Simulation summary

* tetragonal Mn$_2$BaSb$_2$ [I4/mmm], V$_\text{Sb}^{0}$, 25-atom supercell, referenced to the pure elements: GGA-PBEsol formation energy E$_f$ 2.70 eV
* triclinic SiO$_2$ [P1], V$_\text{O}^{0}$ (site 8 of 8), supercell of 24 atoms, under oxygen-rich conditions: SevenNet-l3i5 (machine-learned potential) formation energy E$_f$ 5.73 eV
* Ni, V$_\text{Ni}^{0}$, 27-atom supercell, referenced to the pure elements: GGA-PBE formation energy E$_f$ 1.54 eV; vs observed: Ni (fcc, Fm-3m): vacancy formation energy = 1.78 eV
* AlGaIn2P4 [I-4, tetragonal], neutral point defect v_Al, supercell size: 32 atoms, reference: pure elements: MACE-MPA-0+D3(BJ) (machine-learned potential) formation energy E$_f$ 3.47 eV
* monoclinic ordered InP$_{0.2}$As$_{0.8}$ [Cm], Cu$_\text{i}^{0}$, 30-atom supercell, referenced to the pure elements: GGA-PBEsol (remark: doubtful: the cell, or its vacuum, may be too small for this result) formation energy E$_f$ 1.39 eV
* trigonal ordered Cd$_{0.5}$Zn$_{0.5}$O [P3m1], Cd$_\text{i}^{0}$, 36-atom supercell, referenced to the pure elements: GGA-PBEsol formation energy E$_f$ 1.79 eV
* SnPt2Se6 [P-3m1], neutral Se-on-Sn antisite, 36-atom cell, from the pure elements: PBE+D3(BJ) formation energy E$_f$ 1.46 eV
* hexagonal SnC [P6$_3$mc], Cu$_\text{i}^{0}$, supercell of 32 atoms, under carbon-rich conditions: r²SCAN+D3(BJ) (remark: doubtful: it includes the strain energy of another functional's geometry) formation energy E$_f$ 3.82 eV
* trigonal SnTi$_3$S$_8$ [P$\bar{3}$m1], S$_\text{i}^{0}$, 36-atom supercell, referenced to the pure elements: DFT-LDA (remark: doubtful: it includes the strain energy of another functional's geometry) formation energy E$_f$ 0.76 eV
* CuInSSe [Pmm2], neutral Se vacancy, 32-atom cell, from the pure elements: MS2 (remark: doubtful: it includes the strain energy of another functional's geometry) formation energy E$_f$ 1.72 eV
* WPt [P4/mmm], neutral Pt vacancy, 32-atom cell, W-rich: GGA-PBE formation energy E$_f$ 2.46 eV
* rhombohedral ordered Cd$_{0.5}$Hg$_{0.5}$S [R3m], V$_\text{Cd}^{0}$, 28-atom supercell, referenced to the pure elements: SevenNet-0 (machine-learned potential) formation energy E$_f$ 3.11 eV